Task: estimate the one-shot HSE06 on r²SCAN+rVV10 orbitals and geometries result for a free-standing (100) film of 8 cation layers cut from tetragonal (P42/nmc) Hf0.5Zr0.5O2 (indexed on a 3.6 × 3.6 × 5.2 Å cell, Hf and Zr in alternate planes, with 5 H2O taken up on each face per 37 Å² cell) (remark: the same calculation in r2SCAN+rVV10 missed its lab check).
Answer: surface formation energy (mean of both faces, relative to the crystal and free H2O at 0 K) -0.60 J/m^2